Calculated properties

Task: estimate the GGA-PBEsol result for ordered In₀.₂₅Ga₀.₂₅Al₀.₅P [P4̄2m] (+2.4% uniaxial strain along [001]).
Answer: energy relative to the unstrained cell 2.987 meV/atom and uniaxial stress, positive in tension 1.913 GPa

Task: estimate the GGA-PBEsol result for CoIr₃Sb₄Te₄ [R3] (+2.4% biaxial strain in the (0001) plane).
Answer: energy relative to the unstrained cell 17.50 meV/atom and mean in-plane stress, positive in tension 5.219 GPa

Q: What does MACE-MPA-0 (machine-learned potential) give for Ta₂Se₃ [P2₁/m] (+2.4% biaxial strain in the (100) plane)?
A: The energy relative to the unstrained cell is 10.68 meV/atom and the mean in-plane stress, positive in tension is 3.374 GPa.

Task: estimate the LDA result for ordered Mg₀.₂Zn₀.₈S₀.₂Se₀.₈ [I4̄m2] (+2% uniaxial strain along [001], other dimensions held).
Answer: energy relative to the unstrained cell 2.483 meV/atom and uniaxial stress, positive in tension 1.762 GPa

Q: What does PET-OMat-S+D3(BJ) (machine-learned potential) give for SrThBr₆ [R3̄] (+1% biaxial strain in the (0001) plane)?
A: The energy relative to the unstrained cell is 0.568 meV/atom and the mean in-plane stress, positive in tension is 0.234 GPa.

Q: What does vdW-DF-cx give for Ruddlesden-Popper distrontium titanate [I4/mmm] (+2.4% shear strain between [110] and [001])?
A: The energy relative to the unstrained cell is 1.733 meV/atom and the shear stress is 1.713 GPa.

Task: estimate the r²SCAN result for LaPbO₂Br [I4mm] (+2% biaxial strain in the (001) plane, other dimensions held).
Answer: energy relative to the unstrained cell 7.644 meV/atom and mean in-plane stress, positive in tension 2.623 GPa

Q: What does r²SCAN give for ordered Si₁.₅Ge₀.₅C₃ [Cm] (+1.5% biaxial strain in the (100) plane)?
A: The energy relative to the unstrained cell is 6.854 meV/atom and the mean in-plane stress, positive in tension is 7.024 GPa.

Q: What does r²SCAN give for Ru₂Ge₃ [P4̄c2] (+3% biaxial strain in the (001) plane)?
A: The energy relative to the unstrained cell is 27.43 meV/atom and the mean in-plane stress, positive in tension is 9.211 GPa.

Task: estimate the r²SCAN result for SrIn2O4 [Pnma] (-1.6% biaxial strain in the (001) plane).
Answer: energy relative to the unstrained cell 5.655 meV/atom and mean in-plane stress, positive in tension -4.371 GPa

Task: estimate the PET-OMAD-S (machine-learned potential) result for rhombohedral tetraaluminium tricarbide (-2.4% uniaxial strain along [11-20]).
Answer: energy relative to the unstrained cell 5.355 meV/atom and uniaxial stress, positive in tension -6.357 GPa

Task: estimate the PET-OMat-S (machine-learned potential) result for Pd₂In₃ [P3̄m1] (-2.4% biaxial strain in the (0001) plane).
Answer: energy relative to the unstrained cell 10.47 meV/atom and mean in-plane stress, positive in tension -3.429 GPa

Q: What does Stillinger-Weber (force field) give for Cd2ZnTe3 [P3m1] (+1% biaxial strain in the (0001) plane)?
A: The energy relative to the unstrained cell is 1.747 meV/atom and the mean in-plane stress, positive in tension is 0.876 GPa.

Task: estimate the PET-MAD-S 1.6 (machine-learned potential) result for ordered Sc₀.₂₅In₀.₅Al₀.₂₅N [Cmmm] (-1% uniaxial strain along [001]).
Answer: energy relative to the unstrained cell 1.165 meV/atom and uniaxial stress, positive in tension -3.405 GPa

Q: What does MACE-MPA-0 (machine-learned potential) give for MgAg₂SiTe₄ [I4̄2m] (-3% biaxial strain in the (100) plane)?
A: The energy relative to the unstrained cell is 6.537 meV/atom and the mean in-plane stress, positive in tension is -1.085 GPa.

Q: What does r²SCAN give for Mg₂AgGaTe₄ [I4̄2m] (+1.5% uniaxial strain along [001])?
A: The energy relative to the unstrained cell is 0.583 meV/atom and the uniaxial stress, positive in tension is 0.395 GPa.

Task: estimate the PET-MAD-S 1.6+D3(BJ) (machine-learned potential) result for GaAl₂N₃ [Imm2] (-1% biaxial strain in the (001) plane).
Answer: energy relative to the unstrained cell 1.982 meV/atom and mean in-plane stress, positive in tension -3.024 GPa

Task: estimate the r²SCAN result for bismuth oxysulphide [Pnnm] (-0.5% uniaxial strain along [001]).
Answer: energy relative to the unstrained cell 0.179 meV/atom and uniaxial stress, positive in tension -0.644 GPa

Q: What does LDA give for titanium(IV) oxide(B) [C2/m] (+2.25% shear strain between [001] and [010])?
A: The energy relative to the unstrained cell is 1.070 meV/atom and the shear stress is 1.324 GPa.

Q: What does r²SCAN give for BiSb₃O₈ [C2] (+3% biaxial strain in the (001) plane)?
A: The energy relative to the unstrained cell is 16.76 meV/atom and the mean in-plane stress, positive in tension is 6.609 GPa.

Task: estimate the r²SCAN+D3(BJ) result for 3R-gallium monoselenide (+1% uniaxial strain along [1-100]).
Answer: energy relative to the unstrained cell 0.717 meV/atom and uniaxial stress, positive in tension 0.934 GPa

Q: What does r²SCAN give for cadmium diarsenide [I4₁22] (-4.5% biaxial strain in the (110) plane)?
A: The energy relative to the unstrained cell is 38.53 meV/atom and the mean in-plane stress, positive in tension is -5.820 GPa.

Task: estimate the GGA-PBEsol result for zinc-blende AlAs [F-43m] (+3.6% shear strain between [001] and [110]).
Answer: energy relative to the unstrained cell 4.765 meV/atom and shear stress 1.851 GPa

Q: What does r²SCAN+D3(BJ) give for strontium zirconium trioxide [Pnma] (+6.75% shear strain between [010] and [100])?
A: The energy relative to the unstrained cell is 18.56 meV/atom and the shear stress is 6.368 GPa.